Calculated properties

r2SCAN on HSE06 geometries predicts that As replacing O (As_O) in monoclinic HfO2 (charge +2, spin 1/2, on the O site with 3 Hf at a mean 2.08 Å, about C1 symmetry, nucleus: Hf with 6 O at 2.02 to 2.29 Å and 1 As at 2.83 Å, 2.83 Å from the atom with the most spin) (remark: this charge is never the stable one; the isotropic part lacks core polarization) has an isotropic hyperfine coupling constant of ¹⁷⁷Hf of 61.8 MHz and an axial part (A∥ − A_iso)/2 of the ¹⁷⁷Hf hyperfine tensor of 9.30 MHz.
harmonic transition-state theory on r2SCAN+rVV10//rev-vdW-DF2 gives the reaction CH3NCH2* → CH3N* + CH2* on Al-terminated Al3Ta(110) (remark: the same calculation in rev-vdW-DF2 missed its lab check on barriers) a log10 of the rate constant of the forward reaction in s⁻¹ at 200 °C of 3.4, a log10 of the rate constant of the forward reaction in s⁻¹ at 300 °C of 5.3, a log10 of the rate constant of the forward reaction in s⁻¹ at 400 °C of 6.6, a log10(k_rev/s⁻¹) at 300 °C, per site at unit coverages of -2.0 and a log10 of the reactive sticking coefficient at 300 °C of 0.0.
PBEsol on r2SCAN+rVV10 geometries predicts that a free-standing (101) film of 8 cation layers cut from polar orthorhombic (Pca21) Hf0.5Zr0.5O2 (polar axis c, Hf and Zr in alternate planes, with 1 × (O replaced by N on the positive face and H⁺ added on the negative face) per 37 Å² cell) (remark: not checked against measurements) has a surface formation energy (mean of both faces, relative to the crystal and free NH3 and H2O at 0 K) of 1.9 J/m2, an energy measured from bulk monoclinic (P21/c) and reservoirs of free NH3 and H2O at 0 K of 606.5 meV per cation, an E(parent bulk) − E(monoclinic P21/c bulk) of 55.2 meV per cation and an energy change relative to the clean slab per surface charge pair added, with NH3 uptake and H2O release (negative if favourable) of 0.406 eV.
r2SCAN+rVV10 gives t-ZrO2:Ba (P42/nmc) with 6.25% Ba on the cation sublattice and 3.12% charge-compensating V_O on the O sublattice (epitaxially strained to the (111) plane of the polar phase at +2% biaxial strain, in its own lowest-energy orientation, single Zr30Ba2O62 SQS) (remark: the tetragonal cell is distorted, and is tetragonal only on average) an average Bader charge per Ba atom of 1.55 e, an average Bader charge per Zr atom of 2.69 e and an average Bader charge per O atom of -1.35 e.
LDA predicts that a 4-layer stack of GaS in AbbA BccB CaaC AbbA stacking (registry given bottom first, anions in caps) (remark: not checked against measurements; the LDA lacks long-range dispersion) has a layer-layer binding energy per vdW interface of 8.46 meV/Å².
r2SCAN+rVV10 predicts that a free-standing (-111) film of 6 cation layers cut from monoclinic (P21/c) HfO2 (bare, doped with 1 Al for Hf and 1 interstitial H per 44 Å² cell, dopants in the second cation layer) (remark: not checked against measurements; the k-mesh can miss a band edge) has an ionization energy of the surface near the dopants of 6.89 eV, an ionization energy I of the face farther from the dopants of 6.73 eV, an EA (surface nearest the dopants) of 2.80 eV, an electron affinity Eea of the film face away from the dopants of 2.64 eV and a calculated VBM–CBM gap (counting any surface states) of 4.1 eV.
rev-vdW-DF2 gives the reaction SiHN(C(CH3)(NCH3))(CH3)* → Me-amd* + SiH* on Ni/Si-terminated NiSi(111) (Me-amd: N,N'-dimethylacetamidinate) (remark: this method missed its lab check; the surface itself rearranges; the saddle has no imaginary mode on a rigid slab) an ETS − EIS, with the adsorbed reactant as initial state of 0.24 eV.
scalar-relativistic LDA predicts that an isolated pair of neutral Ca and Xe atoms (lowest electronic state found, relative to the separate atoms) (remark: not checked against measurements) has an interatomic potential energy U(r) at r = 2 Å of 6.579 eV, an interatomic potential energy U(r) at r = 2.2 Å of 3.340 eV, an interatomic potential energy U(r) at r = 2.4 Å of 1.701 eV, an interatomic potential energy U(r) at r = 2.6 Å of 0.885 eV, an interatomic potential energy U(r) at r = 2.8 Å of 0.473 eV and an interatomic potential energy U(r) at r = 3 Å of 0.252 eV.
PBEsol ΔSCF on r2SCAN+rVV10 geometries predicts that an F atom (bonded to B; accepting an H bond from O; one of 3 alike) of intact adsorbed BF3 on a-Al2O3 with OH coverage of 7.2 nm⁻² (at a coverage of 0.90/nm²) (remark: not checked against measurements; one small patch, and a learned potential made the glass; the surface is metastable, as it has a lower form; a bond of the surface opens) has a F 1s core-level shift (CLS) from the line of F bound to B in gas-phase BF3 of -3.51 eV.
r2SCAN+rVV10 predicts that the reaction O-H* + Ru(tmm)(CO)3 → O-Ru(CO)3(tmm·H)* (Ru(tmm)(CO)3 = tricarbonyl(trimethylenemethane)ruthenium) at a full inhibitor layer of butyltrihydroxysilane (bound by Si(nBu)(OH)3 → SiC4H11O3* + H*; 2.8 per nm²), less one molecule per cell, on methylated amorphous SiO2 (a model of SiOCH), with 2.8 Si-CH3 and 1.4 OH per nm² (1.45 nm² cell) (remark: not checked against measurements; a higher saddle may lie on the way; a surface atom is drawn up, over an unknown barrier; an unconfirmed saddle; one patch of a glass that a learned potential made; the slab may have a lower form) has an apparent activation energy relative to the separated reactants of 0.97 eV, an activation energy Ea referenced to the adsorbed state of 1.79 eV and a ΔE‡ shift of the TS level by the inhibitor (inhibited − uninhibited, best site on each) of 0.52 eV.
PBEsol on r2SCAN geometries predicts that Si_i diffusion in tetragonal Mo2N in I4_1/amd (remark: not checked against measurements; the host's order may not be its lowest; the perfect host can distort, which makes this less sure; a lower, rearranged form of the interstitial may be missing; a lower, disordered structure isn't counted) has a migration barrier within the (001) plane of 1.72 eV, a migration energy for three-dimensional diffusion of 2.16 eV and a transition-state solution energy of Si, highest saddle, vs. elemental bulk Si of 5.08 eV.
LDA gives tetragonal (P42/nmc) ZrO2 doped with 18.8 at.% Sn (cation basis) (zero pressure, one Zr26Sn6O64 SQS) (remark: the same calculation in r2SCAN+rVV10 missed its lab check) an energy difference from the polar Pca2_1 phase, E − E(Pca2_1) of 11.2 meV per formula unit.